Calculated properties

compound; space group; theory; result; experiment
Zn3In2O6; P1; HSE06; calculated bandgap 2.46 eV; Zn3In2O6 (lamellar, wurtzite-type ZnO slabs interspersed with InO3 lamella, R-3m): band gap 2.6 eV
MgCoNi; Amm2; r2SCAN+rVV10; magnetic moment per atom 0.66 Bohr magnetons per atom; -
YCo2Si2; I4/mmm; the RPA on the bulk modulus (on r2SCAN's orbitals); RPA bulk modulus 153.7 GPa; -
Ti3B3N; Cmcm; HSE06; calculated bandgap 0.00 eV; -